According to r²SCAN+D3(BJ)+SOC, a neutral S-on-Se antisite (site 1 of 2) in Mo2S3Se (space group R3m) (36-atom cell, from the pure elements) (remark: doubtful: it includes the strain energy of another functional's geometry) has a formation energy E_f of -0.55 eV. At the PET-MAD-S 1.6 (machine-learned potential) level, a neutral vacancy on the palladium sublattice (next to 1 Au, 8 Pd and 3 Sn) in AuPd8Sn2 (space group Immm) (33-atom supercell, referenced to the pure elements) shows a formation energy E_f of 1.13 eV. According to DFT-HSE06, a neutral Ca vacancy in Ca2Au4AgGa3 (space group P-4m2) (30-atom cell, from the pure elements) (remark: doubtful: it includes the strain energy of another functional's geometry) has a formation energy E_f of 3.08 eV. At the AM05 level, a neutral vacancy on the strontium sublattice (8-fold site) in AlMg3Sr4 (space group P4/mmm) (32-atom supercell, referenced to the pure elements) (remark: doubtful: it includes the strain energy of another functional's geometry) shows a formation energy E_f of 1.84 eV.